Computed values

| crystal | space group | system | functional | remark | result | experiment |
|---|---|---|---|---|---|---|
| SiGe | Pm | Bi substituting for Si (site 3 of 6), 1 in 12 | optB86b-vdW | doubtful: it includes the strain energy of another functional's geometry | substitution energy 1.55 eV | - |
| GeTe | Ibam | ultrathin sheet, 2 layers | HSE06 | doubtful: the step to a band edge, which was taken from another method's bands, may not hold here | calculated band gap 0.51 eV | bulk GeTe (amorphous): optical gap 0.52 eV (298 K, photon energy where absorption coefficient is 100 cm-1) |